| Compound | Symmetry | System | Method | DOS near EF (about ±0.4 eV) [states/eV per atom] |
|---|---|---|---|---|
| Ca4Sn2N | I41/amd | O substituting for N, 1 in 4 | r2SCAN+SOC | 0.457 |
| MoNi2Si2 | P4/mbm | neutral Si vacancy, 30-atom cell | PBEsol | 0.571 |